Calculated properties

r2SCAN+rVV10 gives the band of the antisymmetric Si-H stretch of SiH3 bonded to Ge (2 modes per cell) at the reacting site after the step SiH3CH3(g) → SiH3* + CH3* (at neighbouring atoms of two dimers in one row (bare Ge and bare Ge)) on Si(001)-2×1 with all other surface sites capped by H (slab model with a cell area of 2.4 nm²) (remark: the product may have lower forms) an average length of the stretching bonds of 1.485 Å and a k_∥ (Cartesian, interatomic, along the bond) of 16.7 eV/Å².
GGA-PBEsol predicts that the band of the Si-N stretch of NH2 bonded to Si (mixed with the motion of the slab's own bonds; one mode per cell) at the reacting site after the step N-H* + Hf(NEtMe)4 → N-Hf(NEtMe)3* + HNEtMe on α-cristobalite SiO2(101) with 4.9 NH2 per nm² (1.6 nm² cell) (remark: one of several forms of this termination; the product may have lower forms) has an average length of the stretching bonds of 1.696 Å.